First-principles data

Q: What does r²SCAN give for Rb$_{2}$PdF$_{3}$Br in Amm2 (remark: doubtful)?
A: The m$_{h}$* (harmonic average over directions) is 2.393 mₑ.

Task: estimate the r²SCAN result for Sc8As3Te3Se in R-3m.
Answer: a 7.865 Å and length of lattice vector c 19.80 Å